Simulation summary

transition-state theory on ωB97M-V//r²SCAN+rVV10 predicts that the reaction O-H* + Ru(EtCp)2 → O-Ru(EtCp)* + EtCpH (Ru(EtCp)2 = bis(ethylcyclopentadienyl)ruthenium) at a full inhibitor layer of 1,3-diisopropylimidazol-2-ylidene (bound by IiPr + H* → C9H17N2*; 0.7 per nm²) on a-SiO₂ (4.1 OH/nm²) (1.45 nm² supercell, gas pressure 10 Pa) (remark: not checked against measurements; one patch of a glass that a learned potential made; the slab has a lower form; with estimated vibrations) has a log10 of the rate constant of desorption of the gaseous product in s⁻¹ (250 °C) of 2.7.
r²SCAN+rVV10 predicts that the reaction O-H* + Si2H6 → O-SiH2(SiH3)* + H2 on amorphous HfO2 with 6.7 OH per nm² (1.19 nm² cell) (remark: one patch of a glass that a learned potential made) has a length of the new Si-O bond in the product of 1.68 Å.
transition-state theory on optB88-vdW//r²SCAN+rVV10 predicts that the reaction Ru(EtCp)2 → C14H17Ru* + H* (by C-H scission, on the surface's metal atoms; Ru(EtCp)2 = bis(ethylcyclopentadienyl)ruthenium) at a full inhibitor layer of (dimethylamino)trimethylsilane (bound by SiMe3(NMe2) → SiC3H9* + C2H6N*; 1.2 per nm²) on (110) face of tungsten with a half monolayer of atomic oxygen adsorbed in threefold hollow positions (2×1 periodicity) (1.70 nm² supercell, gas pressure 10 Pa) (remark: not checked against measurements; assumes that the H is carried off; with estimated vibrations) has a log10 of the net rate per site in s⁻¹, ignoring competing reactions (150 °C) of -4.7, a log10 of the net rate per site in s⁻¹, ignoring competing reactions (250 °C) of -3.7 and a log10 of the net rate per site in s⁻¹, ignoring competing reactions (350 °C) of -3.2.
transition-state theory on rev-vdW-DF2//r²SCAN+rVV10 predicts that the reaction Ru(acac)2(CO)2 → C12H13O6Ru* + H* (by C-H scission, with the H going to the surface's N; Ru(acac)2(CO)2 = bis(acetylacetonato)dicarbonylruthenium) at a full inhibitor layer of butanethiol (bound by BuSH → C4H9S* + ½ H2; 5.6 per nm²), less one molecule per cell, on bare TiN(100) (1.78 nm² cell, gas at 10 Pa) (remark: not checked against measurements; from a constrained structure, not a true saddle; its electronic state is in doubt; the reference layer relaxed to a lower form; with estimated vibrations) has a log10 of the rate constant of the reaction from the adsorbed state in s⁻¹ (250 °C) of -36.2.
transition-state theory on r²SCAN+rVV10 predicts that the reaction [C2H3O2]* + HfI4 → I* + [C2H3O2]HfI3* at a full inhibitor layer of acetic acid (bound by AcOH → C2H3O2* + ½ H2; 6.7 per nm²), less one molecule per cell, on clean copper (111) surface (1.48 nm² supercell, gas pressure 10 Pa) (remark: not checked against measurements; from a constrained structure, not a true saddle; the top may be a constrained point on the way into the layer; with estimated vibrations) has a log10 of the prefactor of the reaction from the adsorbed state in s⁻¹ (250 °C) of 13.1 and a log10 of the rate constant of the reaction from the adsorbed state in s⁻¹ (250 °C) of 7.8.
r²SCAN+rVV10 gives the reaction Si(OH)(OtBu)3 → C12H27O4Si* + H* (by O-H scission; Si(OH)(OtBu)3 = tris(tert-butoxy)(hydroxy)silane) at a full inhibitor layer of butanethiol (bound by BuSH → C4H9S* + ½ H2; 5.7 per nm²), less one molecule per cell, on clean ruthenium (0001) surface (surface cell area 1.57 nm²) (remark: not checked against measurements; a structure isn't fully relaxed; a surface atom is drawn up, over an unknown barrier; from a constrained structure, not a true saddle; the inhibitors move aside, over an unknown barrier) a transition-state energy (relative to the separated reactants) of 5.53 eV, an activation barrier (from the adsorbed state) of 6.26 eV and a shift of the transition-state energy by the inhibitor (inhibited less uninhibited surface, each at its best site) of 6.84 eV.